Calculated properties

According to r2SCAN+rVV10//rev-vdW-DF2, SiH4 adsorbed on Nb-precovered (16.9 nm⁻²) Si-terminated NbSi2(10-12) (surface cell area 1.53 nm²) (remark: the same calculation in rev-vdW-DF2 missed its lab check on clean surfaces; the surface itself rearranges; the layer rearranges into a lower form than its reference; an adsorbed state may be short-lived; it may split as it lands; the layer is metastable) has an adsorption energy (negative if bound) of -2.56 eV.
At the rev-vdW-DF2 level, Hf(NEtMe)4 adsorbed on bare TiN(111), ending in Ti (molecularly adsorbed at 0.68 per nm²) (remark: the same calculation in r2SCAN+rVV10 missed its lab check; may include a change of the slab's magnetic state; at best metastable, as a reacted form is lower in r2SCAN+rVV10) shows an adsorption energy (negative if bound) of -2.97 eV.
According to rev-vdW-DF2, adsorbed N2H4 on Mo(110) with preadsorbed CO at 12.5 per nm² (surface cell area 1.12 nm²) (remark: this method missed its lab check on clean surfaces) has an adsorption energy (negative if bound) of -1.65 eV and a change in adsorption energy from the clean surface (positive if weaker) of 0.08 eV.
At the RPBE//rev-vdW-DF2 level, atomic I adsorbed on Al-terminated θ-CuAl2(001) precovered with 6.8 CH3 per nm² (1.46 nm² cell) (remark: the same calculation in rev-vdW-DF2 missed its lab check on clean surfaces; the surface itself rearranges; the layer rearranges into a higher form than its reference, and a lower one may exist) shows an adsorption energy (negative if bound) of -1.50 eV and a change in adsorption energy from the clean surface (positive if weaker) of 0.88 eV.
According to rev-vdW-DF2, Co(CO)4 on the Co/Si-terminated (100) surface of CoSi at an initial CH3 coverage of 5.1 nm⁻² (surface cell area 1.17 nm²) (remark: this method missed its lab check on clean surfaces; a pose with a barely broken bond is lower; an adsorbed state may be short-lived; it may split as it lands) has an adsorption energy (negative if bound) of -2.27 eV.
According to ωB97M-V//r2SCAN+rVV10, BCl3 adsorbed on bare β-Si3N4(10-10) (coverage 0.76 per nm², intact) (remark: not checked against measurements; at best metastable, as a reacted form is lower in r2SCAN+rVV10; a bond of the surface opens) has an adsorption energy (negative if bound) of -1.23 eV.
According to RPBE-D3//r2SCAN+rVV10, PH3 on GaN(0001) carrying F at a 3:4 ratio to the top Ga atoms (molecularly adsorbed at 0.95 per nm²) (remark: not checked against measurements; the slab has an unscreened polarization field; a bond of the surface opens) has an adsorption energy (negative if bound) of -1.76 eV.
According to r2SCAN+rVV10//rev-vdW-DF2, SiHCl3 adsorption on the Ru/Si-terminated CsCl-type RuSi(110) surface bearing 12.3 F per nm² (surface cell area 0.97 nm²) (remark: the same calculation in rev-vdW-DF2 missed its lab check on clean surfaces; the surface itself rearranges; the layer rearranges into a lower form than its reference; may include a further rebuilding of the surface) has an adsorption energy (negative if bound) of -0.49 eV.